ZnNi15Si4 in P4/mmm | r2SCAN | N_3d(EF) of Ni in states/(eV·Ni atom): 0.65 | N_3d(EF) of Zn in states/(eV·Zn atom): 0.014 | N_3p(EF) of Si in states/(eV·Si atom): 0.095
Hf2Co in C2/m | r2SCAN | N_5d(EF) of Hf in states/(eV·Hf atom): 0.65 | N_3d(EF) of Co in states/(eV·Co atom): 0.51